Simulation summary

Compound, Symmetry, Method, Magnetic moment [μB per atom]
Bi3SbS6, P21/m, r²SCAN+rVV10, 0.0
ThRh2In2, Cmc21, rev-vdW-DF2, 0.0
ZnIn2SnAs4, I-42m, r²SCAN+rVV10, 0.0
monoclinic SrMg₂Ga₂N₄, Cm, r²SCAN+rVV10, 0.0